{"compound": "NiPtFe6", "space_group": "Fm-3m", "system": "+1.5% biaxial strain in the (110) plane", "method": "PBEsol", "net magnetization [Bohr magnetons per atom]": 2.08}
{"compound": "CuNi3Co3", "space_group": "Cm", "system": "on the lattice of Co3Pt3Cu", "method": "r²SCAN", "net magnetization [Bohr magnetons per atom]": 1.18}
{"compound": "CoU2S5", "space_group": "C2/c", "system": "+4.5% biaxial strain in the (001) plane", "method": "PBEsol", "net magnetization [Bohr magnetons per atom]": 0.62}
{"compound": "Cd2GaFe3", "space_group": "P4/mmm", "system": "on the lattice of Fe3GaAl2", "method": "LDA", "remark": "doubtful", "net magnetization [Bohr magnetons per atom]": 0.66}
{"compound": "TaMnSr2O6", "space_group": "Fm-3m", "method": "HSE12", "net magnetization [Bohr magnetons per atom]": 0.40}
{"compound": "Ni4Co", "space_group": "Immm", "system": "on the lattice of RuNi4", "method": "r²SCAN", "net magnetization [Bohr magnetons per atom]": 0.96}
{"compound": "NiCo4Fe", "space_group": "P6/mmm", "method": "r²SCAN", "net magnetization [Bohr magnetons per atom]": 1.81}
{"compound": "Ti2Br5Cl", "space_group": "Amm2", "system": "on the lattice of Zr2Br5Cl", "method": "optB86b-vdW", "net magnetization [Bohr magnetons per atom]": 0.12}
{"compound": "VFeAs2", "space_group": "Pmc21", "method": "optB86b-vdW", "net magnetization [Bohr magnetons per atom]": 0.44}
{"compound": "NbMn2Te6", "space_group": "C2/m", "method": "rVV10", "net magnetization [Bohr magnetons per atom]": 0.46}
{"compound": "BiPd12Mn2Sb", "space_group": "I4/mmm", "system": "spins ferromagnetic", "method": "r²SCAN", "net magnetization [Bohr magnetons per atom]": 0.62}
{"compound": "Co8Fe2WNb", "space_group": "P-4m2", "system": "+2.25% biaxial strain in the (100) plane, other dimensions held", "method": "r²SCAN", "net magnetization [Bohr magnetons per atom]": 1.40}
{"compound": "CoSnO3", "space_group": "R-3", "system": "-2% uniaxial strain along [0001]", "method": "r²SCAN", "net magnetization [Bohr magnetons per atom]": 0.60}
{"compound": "ZnNi6Ge", "space_group": "P-6m2", "method": "PBEsol", "net magnetization [Bohr magnetons per atom]": 0.13}
{"compound": "CrCo4Ga3", "space_group": "P4/mmm", "system": "at 12 GPa", "experiment": "CoCr0.25Ga0.75 (alloy) at ambient pressure: saturation moment per atom 0.35 μB (0 K, quenched, bulk magnetic measurements)", "method": "LDA", "net magnetization [Bohr magnetons per atom]": 0.39}
{"compound": "HfMn3Zn8", "space_group": "P3m1", "method": "PBEsol", "net magnetization [Bohr magnetons per atom]": 0.71}
{"compound": "paramontroseite vanadium dioxide", "system": "-0.8% biaxial strain in the (010) plane", "method": "HSE06", "net magnetization [Bohr magnetons per atom]": 0.33}
{"compound": "Co2NiCu2", "space_group": "C2/m", "system": "+1% uniaxial strain along [010]", "method": "PBEsol", "net magnetization [Bohr magnetons per atom]": 0.73}
{"compound": "GaFe5", "space_group": "Cmmm", "method": "PBEsol", "net magnetization [Bohr magnetons per atom]": 1.78}
{"compound": "RuSnSr2O6", "space_group": "C2/m", "method": "r2SCAN-L", "net magnetization [Bohr magnetons per atom]": 0.20}
{"compound": "AlPrBaO4", "space_group": "Cmcm", "method": "N12", "net magnetization [Bohr magnetons per atom]": 0.29}
{"compound": "Pd2Ni3Rh", "space_group": "P4/mmm", "system": "on the lattice of RhPt3Pd2", "method": "PBEsol", "net magnetization [Bohr magnetons per atom]": 0.65}
{"compound": "GaCu2Mn", "space_group": "Fm-3m", "system": "started as I4/mmm", "method": "r2SCAN-L", "net magnetization [Bohr magnetons per atom]": 0.92}
{"compound": "CuRhCr2", "space_group": "P4/mmm", "method": "HSE12", "net magnetization [Bohr magnetons per atom]": 0.00}